Simulation summary

At the DFT-r2SCAN level, the (201) surface plane of TbNiGa (Pnma, orthorhombic) (without spin polarization) (remark: perhaps lowered by a distortion) shows a surface energy of 1.36 J/m2.
At the DFT-r2SCAN level, the (100) surface of Pm3CO2 (C2/c) shows a surface energy of 1.34 J/m2.
According to DFT-r2SCAN, the (10-10) surface plane of Bi6MoO12 (R-3, rhombohedral) has a surface energy of 0.29 J/m2.
According to DFT-r2SCAN, the (100) surface plane of Hf4WN4 (I4/m, tetragonal) has a surface energy of 2.25 J/m2.